Computed values

1. amorphous SiO2 film surface with an areal OH density of 4.1/nm², bis(ethylbenzene)molybdenum adsorbed on a full inhibitor layer of trimethoxy(propyl)silane (bound by Si(nPr)(OMe)3 + H* → SiC5H13O2* + CH4O; 2.8 per nm²), cell footprint 1.45 nm², gas pressure set to 10 Pa: transition-state theory on optB88-vdW//r2SCAN+rVV10 (remark: not checked against measurements; one patch of a glass that a learned potential made; the slab has a lower form; with estimated vibrations) log10 θ_eq of the intact molecule at 250 °C, neglecting reactions -6.2